First-principles data

1. pre-reaction complex of the gas-phase protolysis BCl3 + CH3C(O)OH → BCl2OC(CH3)(O) + HCl, singlet state: ωB97X-D3(BJ) B-Cl distance (bond that the reaction breaks) 1.87 Å, B-Cl Mayer bond order (bond that the reaction breaks) 1.03, H-O distance (bond that the reaction breaks) 1.00 Å, H-O Mayer bond order (bond that the reaction breaks) 0.84, B-O distance (bond that the reaction forms) 1.56 Å, B-O Mayer bond order (bond that the reaction forms) 0.78
2. am-Ta2O5 with a surface OH concentration of 4.7 per nm², surface Ta atom (bonded to 5 O, and to Br of the adsorbate; 1.9 Å below the adsorbate-free surface's top heavy atom) beside reacted HBr (split into Br (on Ta) and H (on O)), surface coverage 0.79 nm⁻²: PBEsol ΔSCF on r2SCAN+rVV10 geometries (remark: its lab check passed, but had no case like this; one small patch, and a learned potential made the glass; the surface is metastable, as it has a lower form; its calibration, in a metal, may not carry over; other products may be lower; less sure for a transition metal in a compound) core-level Ta 4f7/2 binding energy (from the vacuum level of the adsorbate-free surface, calibrated to one measured line) 30.47 eV
3. amorphous In-Ga-Zn oxide (In:Ga:Zn = 3:1:1), O atom (bonded to 3 In; 3.13 Å from the defect) at an O vacancy (charge +2; the missing O was bonded to 3 In; nearest metals In at 2.2 Å, In at 2.5 Å, In at 3.1 Å, Ga at 3.5 Å and In at 3.5 Å): r2SCAN (remark: not checked against measurements; a learned potential made the glass; without the cell's charged background, about 0.2 eV higher per unit of positive charge; with the core hole its sign may differ) initial-state O 1s binding-energy shift (relative to its element's mean in the defect-free film) 0.16 eV, initial-state O 1s binding-energy shift (relative to the same atom without the defect) 0.09 eV
4. In-Ga-Zn oxide (amorphous, 2:1:2 metal atomic ratio), metal with a share of the trapped electrons at an O vacancy (charge 0): LAK ΔSCF on r2SCAN geometries (remark: not checked against measurements; a learned potential made the glass; some sites may ionize in a larger cell) core-level In 3d binding-energy shift (relative to its element's mean in the defect-free film, mean over 20 sites where that is In) -0.35 eV, core-level In 3d binding-energy shift (relative to its element's mean in the defect-free film, lowest of 20 sites where that is In) -0.95 eV, core-level In 3d binding-energy shift (relative to its element's mean in the defect-free film, highest of 20 sites where that is In) -0.01 eV, scatter (1σ) of the core-level In 3d binding-energy shift (over 20 sites where that is In) 0.28 eV, core-level In 3d binding-energy shift (relative to its element's mean in the defect-free film, mean over the 3 sites where it's bonded to 3 O) -0.42 eV, core-level In 3d binding-energy shift (relative to its element's mean in the defect-free film, mean over the 12 sites where it's bonded to 4 O) -0.33 eV
5. Al2Ti (Cmmm, No. 65), N-vacancy pair (N(i)–V(Al)), V_Al on the 2b site, cell setting with a < b: RPBE (remark: not checked against measurements) formation energy relative to that of N's most stable site (extreme Al-rich limit, where a native defect costs no energy) 1.37 eV, formation energy relative to that of N's most stable site (extreme Ti-rich limit, where a native defect costs no energy) 0.67 eV, formation energy relative to that of N's most stable site (chemical potentials midway between their two extremes) 1.02 eV
6. substitutional arsenic on the silicon site in the vicinity of the polar-face 4H-SiC/SiO2 interface, 2.5 Å into the amorphous SiO2 from interface 2, the C face, (000-1), of 4H-SiC against SiO2, at a site bonded to 1 C + 3 O: HSE06 (remark: one site in one model; its depth differs with its charge; this method missed its lab check; includes rebonding) vertical level above valence band of 4H-SiC (charge 0 to +1) 0.01 eV, relaxation energy after the vertical transition (charge 0 to +1) 1.77 eV, mass-weighted displacement ΔQ between the charge states (+1/0) 12.9 amu^½ Å
7. amorphous In-Ga-Zn oxide (In:Ga:Zn = 2:3:1), O atom (bonded to 3 In and 1 Ga at 2.11 to 2.26 Å), defect-free, quenched sample 6: r2SCAN (remark: such values missed their lab check; a learned potential made the glass) quadrupole coupling C_Q of ¹⁷O 2.88 MHz, field-gradient asymmetry η 0.27
8. a-InGaO (In:Ga = 1:2), O atom (bonded to 1 In and 3 Ga; 3.84 Å from the defect) at an O vacancy holding one H (charge +1; as H on metal; the missing O was bonded to 3 In and 1 Ga; nearest metals Ga at 1.9 Å, In at 2.1 Å, In at 2.3 Å, In at 2.7 Å and In at 3.6 Å): r2SCAN (remark: not checked against measurements; a learned potential made the glass; without the cell's charged background, about 0.2 eV higher per unit of positive charge; with the core hole its sign may differ) initial-state O 1s binding-energy shift (relative to its element's mean in the defect-free film) 0.20 eV, initial-state O 1s binding-energy shift (relative to the same atom without the defect) 0.09 eV
9. m-hafnium oxide, Ba-Cu pair (Ba(Hf)–Cu(i)), charge +1, spin 1, about C1 symmetry, nucleus: O with 2 Hf at 2.01 to 2.05 Å, 1 O at 2.04 Å and 1 Ba at 2.44 Å, 3.82 Å from the atom with the most spin: r2SCAN on HSE06 geometries quadrupole coupling eQVzz/h of ¹⁷O -6.26 MHz, net spin on the atom (in its Voronoi cell) 0.430 electrons
10. α-germanium, Si-Si pair (Si(Ge)–Si(Ge)), at the measured lattice, charge 0, atom: Ge with 1 Si at 2.41 Å and 3 Ge at 2.45 to 2.46 Å, 2.4 Å from the defect: r2SCAN Bader charge of Ge (ground state) -0.09 e, change in the Bader charge of Ge (from the perfect crystal) -0.09 e
11. AlH2(N(CH3)3) adsorbate on the Al-terminated (10-11) surface of Ni2Al3: rev-vdW-DF2 net Bader charge on the adsorbate -0.71 e, work function change on adsorption (one adsorbate per 1.21 nm²) -1.18 eV, highest harmonic wavenumber of the adsorbate 3046 cm-1
12. InF2(H2O)-NHIn(OH)2(H2O) in water, before reaction begins at the bond denoted by the dash: B3LYP-D4/C-PCM In-N distance (bond to the leaving group) 2.150 Å